crystal, symmetry, case, functional, average volume per atom [Å3/atom]
Cs3BO3, P63/mmc, -, DFT (PBE), 25.2
MgBaLi₃, #8, -, DFT (PBEsol), 28.4
Nb₂TaLiSe₆, #182, -, r2SCAN+rVV10, 20.9
Ga₃Ir₃MoTi₂, #167, -, DFT (PBE), 14.9
Mn2PN3, Cmc21, -, DFT (r2SCAN), 11.0
Nb₃K₂Cl₉, #12, -, HSEsol, 25.7
Al₄HfSc, #216, -, DFT (r2SCAN), 17.5
Cs2SF6, R3m, no spin, DFT (r2SCAN), 20.4